Simulation summary

Cu<sub>4</sub>Ni<sub>2</sub>Sn<sub>3</sub>Sb<sub>3</sub> (copper nickel tin antimonide) (R32) by DFT (r2SCAN) (remark: without LO-TO splitting) → highest Γ-point phonon frequency 241 cm-1
Ce<sub>2</sub>O<sub>2</sub>Se (P-3m1) by hybrid DFT (HSE06) → net magnetic moment μ 0.40 μB per atom